[DFT (PBEsol)] (100) FeCoB2 surface (space group Pmn2_1), 9.0-Å-thick slab: net magnetic moment μ = 0.28 μB per atom
[rev-vdW-DF2] Hf4Al2CN (space group P-3m1), neutral Hf vacancy defect (VHf) (next to 3 N), 32-atom simulation cell, with respect to the elemental phases (remark: doubtful: it includes the strain energy of another functional's geometry): energy of formation = 3.32 eV
[DFT (PBE)] rutile SnO2, neutral Sn vacancy defect (VSn), supercell size: 24 atoms, chemical potential limit: O-rich (remark: doubtful: it includes the strain energy of another functional's geometry): energy of formation = 6.96 eV
[DFT (PBEsol)] RhNi4 (space group Immm): density of electronic states g(E) within roughly 0.4 eV on either side of the Fermi level = 1.526 states/eV per atom, spin polarization near the Fermi level = -41.81 %, maximum site-projected spin moment = 0.674 Bohr magnetons
[DFT (PBE)] (110) NaSi2N3 surface (space group Cmc2_1), 14.3-Å-thick slab: computed bandgap = 3.23 eV
[DFT (PBEsol)] HfNbCN (space group P4/mmm), neutral Hf vacancy defect (VHf), +1.5% biaxial epitaxial strain on (001) (ordered-phase indexing), 32-atom simulation cell: density of electronic states g(E) within roughly 0.4 eV on either side of the Fermi level = 0.336 states/eV per atom
[revTPSS] TaNb3CN3 (space group P4mm): density of electronic states g(E) within roughly 0.4 eV on either side of the Fermi level = 0.399 states/eV per atom
[SevenNet-l3i5 (machine-learned potential)] SrMgHfTiO6 (space group Pmm2): polycrystalline shear modulus in the Voigt-Reuss-Hill approximation = 45.01 GPa, Young's modulus E in the Hill approximation = 115.1 GPa, frequency of the highest optical mode at Γ in the computed cell = 779.6 cm-1
[HSEsol] (100) ordered Ga0.4Al0.6P0.4As0.6 surface (space group Imm2), 7.9-Å-thick slab: VBM depth below vacuum = 5.79 eV
[PBE+D3(BJ)] BiSbSeTe2 (space group C2/m), 2D form, number of layers: 2: energy of cleavage = 0.44 J/m2
[DFT (PBEsol)] InGa2PAs2 (space group P3m1), (11-20) surface, 4.0 Å film: VBM depth below vacuum = 5.34 eV
[DFT-LDA] ZrCuSiAs (space group P4/nmm), (100) surface, 3.7 Å film (remark: doubtful: it includes the strain energy of another functional's geometry): γ_surf = 1.82 J/m2
[HSE06@PBE] (110) CsCl-type CsBr surface, 9.0-Å-thick slab: EA = 1.07 eV
[DFT (PBE)] Li2CuO2 (space group Immm), F dopant on an O site (FO), doped with 25% fluorine (remark: doubtful): total spin moment ms of the cell = 1 Bohr magnetons, maximum site-projected spin moment = 0.324 Bohr magnetons
[r2SCAN+SOC] (100) Ta2CN surface (space group Imm2), 4.5-Å-thick slab: density of electronic states g(E) within roughly 0.2 eV on either side of the Fermi level = 0.679 states/eV per atom
[DFT (PBEsol)] Pb3Sn2SeTe4 (space group I4mm): cell parameter a = 4.469 Å, cell length c = 31.57 Å, density = 7.629 g cm⁻³, ⟨dNN⟩ = 3.107 Å, shortest nearest-neighbor distance = 2.982 Å
[RPBE] CoAu (space group P4/mmm): cell volume per atom = 15.2 Å3/atom
[PBE+D3(BJ)] WMo3S8 (space group Cm), sheet, 1 layer: ⟨dNN⟩ = 2.403 Å, out-of-plane distance between the outermost atoms = 3.146 Å, cell parameter a = 3.154 Å, length of lattice vector b = 10.93 Å
[PBE+D3(BJ)] BiSbI6 (space group R3), sheet, 1 layer: energy of cleavage = 0.21 J/m2
[DFT (PBEsol)] HfZrTi2O8 (space group C222), neutral Hf-on-Ti antisite, 36-atom cell: average outward relaxation of the first-neighbor shell around the defect = 0.085 Å, largest displacement of a host atom = 0.123 Å
[SevenNet-l3i5 (machine-learned potential)] TiV3Pd4Si4 (space group Pm): cell volume per atom = 14.3 Å3/atom
[DFT (PBEsol)] ScIr3, (111) thin film, approximately 9 Å thick, with Li on the outermost Sc sites: ⟨dNN⟩ = 2.656 Å, out-of-plane distance between the outermost atoms = 7.101 Å, minimum distance d_min from a substitution site to any atom in the rest of the slab = 2.774 Å
[MACE-MPA-0 (machine-learned potential)] TaTiNb2O8 (space group Pmmm): polycrystalline shear modulus in the Voigt-Reuss-Hill approximation = 73.39 GPa, Young's modulus E in the Hill approximation = 197.2 GPa, frequency of the highest optical mode at Γ in the computed cell = 633.3 cm-1, Poisson's ratio from the Hill-averaged bulk and shear moduli = 0.344, isotropic aggregate VP = 6.985 km/s, aggregate shear-wave velocity VS = 3.410 km/s
[DFT (PBE)] Hf2CN (space group C2), Se substituting for C (site 3 of 3), 1 in 9: density of electronic states g(E) within roughly 0.4 eV on either side of the Fermi level = 0.230 states/eV per atom